{"compound": "ZnO in the rock-salt structure with Be occupying 4 of the 16 Zn sites in the cell", "system": "one quasirandom arrangement, vanishing stress tensor, sp. gr. P1, pseudocubic directions labeled so that a ≤ b ≤ c", "method": "DFT-LDA", "remark": "not checked against measurements; the rock-salt cell is probably only metastable; the rock-salt cell is far from its ideal form; functionals give different forms of the rock-salt cell; includes local shifts around the defects", "mean Zn polar displacement ⟨u_a⟩ [angstrom]": 0.012, "average polar displacement of Zn along b [angstrom]": 0.071, "mean polar displacement Δ_Zn along c [angstrom]": 0.304, "ionic polarization calculated from formal charges [μC/cm²]": 35.5}